Computed values

Compound & Case & Functional & Remark & Result \\
\hline
methylated amorphous SiO2 with 2.8 Si-CH3/nm² and 1.4 OH/nm² (model of SiOCH) & reaction O-H* + SiH2I2 → O-SiH2I* + HI, surface cell area 1.45 nm², p = 10 Pa & transition-state theory on ωB97M-V//r2SCAN+rVV10 & r2SCAN+rVV10 missed its lab check on sticking probabilities; one patch of a glass that a learned potential made; the slab may have a lower form & Arrhenius activation energy of the reaction from the adsorbed state (250 °C) 0.91 eV; log10 of the rate constant of the reaction from the adsorbed state in s⁻¹ (250 °C) 2.4; log10 of the reverse rate constant in s⁻¹ (250 °C) -0.3; log10 of the reaction probability per collision (250 °C) -9.3 \\
W (110), bare & reaction MoOF4 → MoOF3* + F* at a full inhibitor layer of acetic acid (bound by AcOH → C2H3O2* + ½ H2; 7.4 per nm²), surface cell area 1.48 nm², p = 10 Pa & transition-state theory on optB88-vdW//r2SCAN+rVV10 & not checked against measurements; an unconfirmed saddle; each molecule is taken to wait as the bound ion; its electronic state is in doubt; the adsorbed precursor is ionized, so this holds only at about one per cell; the inhibitors move aside, over an unknown barrier; the top may be a constrained point on the way into the layer; with estimated vibrations & Arrhenius activation energy of the reaction from the adsorbed state (400 °C) 2.28 eV; log10 of the rate constant of the reaction from the adsorbed state in s⁻¹ (400 °C) -6.4; log10 of the forward rate per site in s⁻¹, ignoring the reverse reaction (400 °C) -8.8 \\
a-Si3N4 with 4.3 NH2/nm² and 4.3 NH/nm² & reaction NH2* + Si(nBu)(OH)3 → C4H11O3Si* + NH3 (Si(nBu)(OH)3 = butyltrihydroxysilane), surface cell area 1.16 nm², p = 10 Pa & transition-state theory on rev-vdW-DF2//r2SCAN+rVV10 & this method missed its lab check on sticking probabilities; its edge-sharing tetrahedra may be unusually reactive; one patch of a glass that a learned potential made; the slab has a lower form; with estimated vibrations & Arrhenius activation energy of the reaction from the adsorbed state (250 °C) 1.03 eV; log10 of the rate constant of the reaction from the adsorbed state in s⁻¹ (250 °C) 2.4; log10 of the reverse rate constant in s⁻¹ (250 °C) 0.2; log10 of the reaction probability per collision (250 °C) -6.1 \\
Ru (0001), bare & reaction [C6H15O3Si]* + Ru(PhEt)(Et-chd) → [C6H15O3Si]Ru(PhEt)* + Et-chd (Ru(PhEt)(Et-chd) = (1-ethyl-1,4-cyclohexadiene)(ethylbenzene)ruthenium) at a full inhibitor layer of trimethoxy(propyl)silane (bound by Si(nPr)(OMe)3 → SiC6H15O3* + ½ H2; 1.9 per nm²), surface cell area 1.57 nm², p = 10 Pa & transition-state theory on r2SCAN+rVV10 & not checked against measurements; from a constrained structure, not a true saddle; the products lie above the transition state; with estimated vibrations & Arrhenius activation energy of the reaction from the adsorbed state (250 °C) 2.43 eV; log10 of the prefactor of the reaction from the adsorbed state in s⁻¹ (250 °C) 15.0; log10 of the rate constant of the reaction from the adsorbed state in s⁻¹ (250 °C) -8.4; log10 of the reaction probability per collision (250 °C) -23.6 \\